Calculated properties

InGaZnO4 (amorphous, low density, 4.75 g/cm³), O atom (bonded to 4 Zn; 2.76 Å from the defect) at an O vacancy holding two H (charge +2; as one H on metal and a hydroxyl; the missing O was bonded to 2 In and 1 Zn; nearest metals In at 2.0 Å, Zn at 2.5 Å, Zn at 2.8 Å, Zn at 3.7 Å and Ga at 4.0 Å)
functional: DFT-r2SCAN
remark: not checked against measurements; a learned potential made the glass; includes a lasting rearrangement of the glass; without the cell's charged background, about 0.2 eV higher per unit of positive charge; with the core hole its sign may differ
initial-state contribution to the O 1s binding energy shift from the average over O atoms in the defect-free film: 0.45 eV
O 1s BE shift (initial state only, same atom, defective minus pristine): 0.55 eV

amorphous 2:1:1 indium-gallium-zinc oxide, O atom (bonded to 3 In; 3.83 Å from the defect) at interstitial H (charge -1; as a hydroxyl; nearest metals In at 2.5 Å, In at 2.7 Å, Zn at 2.7 Å, In at 2.8 Å and Ga at 3.0 Å)
functional: DFT-r2SCAN
remark: not checked against measurements; a learned potential made the glass; metals trap two of the electrons, and in HSE06 such forms are almost never as stable as charge +1; includes a lasting rearrangement of the glass; without the cell's charged background, about 0.2 eV higher per unit of positive charge; with the core hole its sign may differ
initial-state contribution to the O 1s binding energy shift from the average over O atoms in the defect-free film: 0.24 eV
O 1s BE shift (initial state only, same atom, defective minus pristine): 0.45 eV